Calculated properties

Crystal & Space group & Case & Method & Remark & Result & experimental value \\
\hline
amorphous WO3 with an OH density of 4.1 nm⁻², as a model of native W oxide & - & reaction O-H* + HfCp2Cl2 → O-Hf(C5H5)Cl2* + CpH (HfCp2Cl2 = dichlorobis(cyclopentadienyl)hafnium), 1.46 nm² supercell & HSE06-D3(BJ)//r2SCAN+rVV10 & r2SCAN+rVV10 missed its lab check on barriers; a lower path may exist; one patch of a glass that a learned potential made & activation energy from the adsorbed state 1.43 eV; E_TS relative to the separated reactants 0.19 eV & - \\
4H-silicon carbide & - & fluorine on the carbon site, 4H phase, off-center F_C(h) in the -1 charge state & hybrid DFT (HSE06) & from a small supercell, whose images affect the defect strongly & on-site IFC of F (softest axis) 3.3 eV/Å²; intermediate principal on-site spring constant k_mid of fluorine 6.2 eV/Å²; on-site spring constant k_max of fluorine in the direction of greatest stiffness 24.8 eV/Å² & - \\
zinc blende ZnSe & #216 & aluminum on the zinc site, tetrahedral T_d center with net charge +1 & HSE06 at r2SCAN's lattice & - & average distance between the defect Al and its 4 neighbouring Se atoms in a supercell of 64 lattice sites sampled at a single k-point 2.404 Å & - \\
a-InGaZnO4 model prepared by cooling at 270 K/ps & - & H atom (neighbours Ga at 1.63 Å (which has 3 O), Zn at 2.02 Å (4 O), In at 2.19 Å (5 O); nearest O at 2.54 and 2.63 Å) at an O vacancy holding one H (charge 0; as H on metal; the missing O was bonded to 2 In, 1 Ga and 1 Zn; nearest metals Ga at 1.8 Å, Zn at 1.8 Å, In at 2.3 Å, In at 3.5 Å and In at 3.6 Å) & DFT (r2SCAN) & not checked against measurements; a learned potential made the glass; this form is never the stable one in HSE06 & isotropic ¹H HFCC 8.5 MHz; principal ¹H hyperfine coupling constant of least magnitude 7.3 MHz; middle eigenvalue of the ¹H hyperfine matrix (ordered by magnitude) 7.8 MHz; principal hyperfine parameter A_ii of ¹H (largest in magnitude) 10.4 MHz & - \\
bare tungsten(110) & - & reaction Mo(CO)6 → Mo(CO)5* + CO* at a full inhibitor layer of pyridine (bound by pyridine → C5H4N* + ½ H2; 4.7 per nm²), less one molecule per cell,, 1.48 nm² supercell & r2SCAN+rVV10 & not checked against measurements; from a constrained structure, not a true saddle; other bonds change too; the inhibitors move aside, over an unknown barrier; the top may be a constrained point on the way into the layer & E_TS relative to the separated reactants -0.52 eV; inhibitor-induced shift in transition-state energy (inhibited minus uninhibited surface, each at its best site) 5.09 eV & - \\
the reaction Rh(CH2CHCH2)(CO)2(g) + 1/2 H2(g) → Rh(s) + CH3CHCH2(g) + 2 CO(g) & - & - & ωB97M(2) with measured sublimation enthalpies & the same calculation in ωB97M-V missed its lab check & 298 K reaction enthalpy 0.17 eV & - \\
O interstitial in amorphous In-Ga-Zn-O (In:Ga:Zn = 1:3:2) & - & E_F = E_CBM, μ_O = ½E(O2), peroxide site, bond lengths at q = 0: O(1)–Ga 1.89 Å, O(1)–In 2.13 Å, O(2)–Ga 1.93 Å, O(2)–In 2.55 Å & HISS & a learned potential made the glass; not checked against measurements, and a related check on crystals missed; one site in one model & ΔE_f (charge 0) 1.04 eV; ΔE_f (charge -2) -2.23 eV & - \\
initially bare Si(100), with buckled dimers (p(2×2)), after adsorbing 8.5 Br per nm² & - & removal of one surface atom as SiBr4(g), 1.18 nm² cell & r2SCAN+rVV10 & not checked against measurements; a rebuilt layer, which a real surface needn't reach; an upper bound & energy required for removal at the least strongly held site found, any ligands being taken from the surface 2.08 eV & - \\
gas-phase dissociative ionization e⁻ + Zr(NMe2)(OH)3 → Zr(NMe2)(OH)2⁺ + OH + 2 e⁻ & - & - & r2SCAN-D4//ωB97X-D3(BJ) & not checked against measurements & thermodynamic threshold (T = 0 K) 11.06 eV & - \\
gaseous NbF4(OMe) & - & - & PBE0-D3(BJ) & - & magnitude of the dipole moment 4.23 D; highest occupied molecular orbital (HOMO) energy -9.67 eV; theoretical HOMO–LUMO gap 7.35 eV; E_ZPE 134.5 kJ/mol; standard-state entropy at 298 K 394 J/(mol K); harmonic ν̃ of the most intense IR band 712 cm^-1 & - \\
a free-standing (100) film of 6 cation layers cut from antipolar orthorhombic (Pbca) HfO2 & - & indexed on a 10.0 × 5.2 × 5.0 Å cell, with 4 H2O taken up on each face per 26 Å² cell & r2SCAN+rVV10 & not checked against measurements; some molecules are loosely bound and turn easily; sensitive to the arrangement of H; the k-mesh can miss a band edge & mean IE of the two faces 7.71 eV; electron affinity averaged over both surfaces 2.91 eV; theoretical VBM–CBM gap (counting any surface states) 4.81 eV & - \\
an isolated pair of neutral Mn and Te atoms & - & lowest electronic state found, positive if the Te end is positive & scalar-relativistic r2SCAN & - & dipole moment at a separation of 0.3 Å 2.04 D; dipole moment at a separation of 0.35 Å 0.75 D; dipole moment at a separation of 0.4 Å 0.97 D; dipole moment at a separation of 0.45 Å -1.08 D; dipole moment at a separation of 0.5 Å -1.42 D; dipole moment at a separation of 0.6 Å -1.70 D & - \\
fluorinated monoclinic ZrO2(-111), with 18.0 F per nm² & - & etch step *ZrF4 + *O + HF(g) + HF(g) → *ZrF4-F + *O-H + HF(g) (HF splitting its H-F bond over ZrF4 and O, with a second HF as the proton's relay), at a site with one Zr that starts bonded to O at 1.97, O at 1.99, O at 2.24, F at 2.02, F at 2.07, F at 2.16 and F at 2.36 Å, 1.33 nm² cell & r2SCAN+rVV10 & the surface is metastable, as it has a lower form; charges from the smooth valence density & transition-state Bader charge q of the reacting zirconium atom 2.80 e; transition-state Bader charge q of the reacting oxygen atom -1.34 e & - \\
hexagonal tantalum nitride & #187 & WC-type, uniaxial strain perpendicular to (10-10), lateral lattice parameters fixed & DFT (PBEsol) & - & true stress at 18% tensile strain 65.2 GPa; true stress at 21% tensile strain 64.7 GPa; true stress at 24% tensile strain 56.2 GPa & - \\
C-type scandium oxide & - & zirconium on the scandium site, energetically preferred configuration in each charge state & DD-r2SCAN & not checked against measurements & V_rel (q = +1, E_F = VBM) 1.8 Å^3; V_rel (q = +1, E_F = CBM) 3.1 Å^3; lowest (most negative or least positive) strain derivative of the formation energy among defect orientations, (001) biaxial tension, charge state +1, Fermi level at the valence band maximum -28 meV/%; biaxial strain coefficient of the defect formation energy ((001) plane, tensile positive), highest value over all orientations, charge state +1, Fermi energy at the valence-band edge -20 meV/%; minimum ∂E_form/∂ε over orientations, uniaxial tension along [110] with lateral relaxation, charge state +1, Fermi level at E_v -11 meV/%; formation energy change per unit tensile strain under [110] uniaxial stress, highest value over orientations, q = +1, E_F at the valence band maximum -7 meV/% & - \\
the Σ51 (551)[1-10] symmetric tilt grain boundary in bcc Mo & - & - & r2SCAN + Landauer transport & this method missed its lab check; may not be converged & specific resistance (resistance × area) 0.712 fΩ m²; R̄ 45.5 %; area-normalized Landauer conductance 0.6390 ×10¹⁵ S/m² & - \\
antipolar orthorhombic (Pbca) ZrO2 with Y on 12.5% of the cation sites and compensating vacancies on 3.12% of the O sites, with the dopants filling adjacent cation planes in turn, normal to the polar phase's c axis & - & no applied stress or strain, modeled with a Zr28Y4O62 cell & DFT (PBEsol) & not checked against measurements; the polar phase is strongly distorted & energy above the polar orthorhombic phase (Pca2_1) -0.7 meV per formula unit & - \\
extra Ca atom in methyl-doped organosilicate glass (SiCOH) at one CH3 to three Si & - & defect charge +2, ensemble average over cells & DFT (r2SCAN) & the glass is a bond-switching model & Q_Bader(Ca) at the initial minimum of the migration path 1.69 e; total spin magnetic moment at the initial NEB endpoint 0 μB; nearest-neighbour distance of Ca in the initial state of migration 2.39 Å; strain energy of the glass in the initial state of migration 1.68 eV & - \\
step from cyclo[C(CH2CH3)(O)CHCHCHCHCH]* and O* (initial state) to cyclo[C(CH2CH3)(O)CHCCHCHCH]* and OH* (final state) on the Ru(0001) facet & - & - & r2SCAN+rVV10//rev-vdW-DF2 & the same calculation in rev-vdW-DF2 missed its lab check & E_a relative to separately adsorbed reactants 1.82 eV & - \\
alpha-quartz silica & - & complex formed by boron on the silicon site and a vacant oxygen site, net magnetization 0 μB (q = +1), 1 μB (q = 0), metastable geometry for q = 0 & HISS & such values missed their lab check & E_opt (vertical), electron photoionization to the conduction band from charge 0 6.18 eV; vertical emission energy for radiative hole capture at charge state 0 2.79 eV & - \\
hydrogen interstitial (H_i) in amorphous In-Zn oxide with In:Zn = 1:3 & - & charge +1, hydroxyl O bonded to Zn at 2.04 and 2.10 Å and In at 2.32 Å, next O at 2.19 Å from H & DFT (r2SCAN) & a learned potential made the glass; this method's wavenumbers just missed their lab check & harmonic O-H stretching frequency 3641 cm^-1; d(O–H) 0.970 Å; Bader charge of H 0.56 e & - \\
regular gallium-oxygen bond near the interface of amorphous Al2O3 on amorphous InGa3Zn2O8 & - & 1.3 Å into the amorphous Al2O3 from interface 1, total charge 0, reaction: among the atoms of Ga-O + H2, a step that breaks H-H and forms O-H and Al-H & r2SCAN + harmonic transition-state theory & one path at one site in one model; a more direct path may be much lower; a higher saddle may be missing; only H's modes are counted; no tunnelling; not checked against measurements & hydrogen/deuterium rate ratio of the forward reaction at 125 °C 1.3; hydrogen/deuterium rate ratio of the forward reaction at 400 °C 1.4; factor by which the reverse reaction is faster with hydrogen than with deuterium at 125 °C 1.4; factor by which the reverse reaction is faster with hydrogen than with deuterium at 400 °C 1.3 & - \\
(010)-oriented YF3 surface & - & reaction Y* + 3 F* → Y vacancy + YF3(g) at a top Y atom (originally bonded to 8 F), 1.66 nm² surface cell & r2SCAN+rVV10 & not checked against measurements & ΔE_des of the etch product 6.57 eV & - \\
La on Hf's site in a stack of monoclinic HfO2(010) between TiN(001) electrodes with 3.7 more O per nm² & - & 2.8 Å from the electrode's outer plane at interface 1, at a site bonded to 6 O, 9.4×10¹³ per cm² & LAK & one site in one model; only its sign was checked against measurements & ΔΦ_B,n (> 0 when the effective work function increases) 0.27 eV & - \\
amorphous In2O3 & - & In atom (bonded to 5 O; 2.58 Å from the defect) at interstitial H (charge -1; as H on metal; nearest metals In at 1.9 Å, In at 1.9 Å, In at 2.6 Å, In at 2.6 Å and In at 3.8 Å) & HSE06 on r2SCAN geometries & such values missed their lab check, which had only other elements; a learned potential made the glass; usually not the lowest form at this charge & ¹¹⁵In C_Q 201 MHz & - \\
gas-phase dissociation GeCl4(NH3)⁺ (in loosely held pieces) → GeCl3(NH3) + Cl⁺ & - & - & ωB97M-V//ωB97X-D3(BJ) & not checked against measurements; DFT may falsely share the charge between the ion's pieces & ΔE_diss(0 K) 6.83 eV & - \\
reaction of adsorbed N,N'-dimethylacetamidinate with adsorbed H2O2 to give adsorbed N,N'-dimethylacetamidine and adsorbed OOH on Cu(111) & - & HMe-amd: N,N'-dimethylacetamidine, Me-amd: N,N'-dimethylacetamidinate & rev-vdW-DF2 & not checked against measurements & reaction energy with each species adsorbed separately -0.12 eV & - \\
inward hopping of H at the Nb (110) facet & - & 1.6 H/nm², most stable surface site → most stable subsurface site within the top 2.15 Å, no tunneling correction & r2SCAN+rVV10 + harmonic transition-state theory on rescaled rev-vdW-DF2 geometries and vibrations & - & log₁₀ rate constant (s⁻¹) at 200 °C 3.0; log₁₀ rate constant (s⁻¹) at 300 °C 4.8; log₁₀ rate constant (s⁻¹) at 400 °C 6.1 & - \\
D022 TaPd3 & - & - & DFT (r2SCAN) & - & lattice parameter a 3.8958 Å; c-axis lattice parameter 8.0083 Å & a = 3.88, c = 7.978 Å (D022) \\
a-Si3N4 surface bearing 4.3 NH2 groups and 4.3 NH groups per nm² & - & reaction tBuCOOH → O2CtBu* + H* (by O-H scission, opening one of the surface's Si-N bonds; tBuCOOH = pivalic acid), 1.16 nm² supercell & HSE06-D3(BJ)//r2SCAN+rVV10 & r2SCAN+rVV10 missed its lab check on barriers; its edge-sharing tetrahedra may be unusually reactive; one patch of a glass that a learned potential made; the slab has a lower form & activation energy from the adsorbed state 0.48 eV; E_TS relative to the separated reactants -0.61 eV & - \\
model 4 of the SiO2/Si(001) interface & - & Si dangling bond (backed by three Si, a centre of the Pb family) near the interface, 1.3 Å into the Si from interface 1, total charge 0, reaction: Si• + H2 → Si-H + H & r2SCAN+rVV10 + transition-state theory with a kT/h prefactor & one path at one site in one model; the released atom ends up bonded, not free; the same calculation in HSE06 missed its lab check & log10(k_f/s⁻¹) with zero-point energy correction at 125 °C 7.8; log10(k_f/s⁻¹) with zero-point energy correction at 400 °C 10.1; log10 of the reverse-reaction rate per second with zero-point vibrational energy correction, 125 °C 9.4; log10 of the reverse-reaction rate per second with zero-point vibrational energy correction, 400 °C 11.1 & - \\
reaction Rh(SiH3)(CO)2(g) + e⁻ → Rh(SiH3)(CO)⁻(g) + CO⁺(g) + e⁻ & - & - & ωB97M-V//ωB97X-D3(BJ) & not checked against measurements & thermodynamic threshold (T = 0 K) 14.21 eV & - \\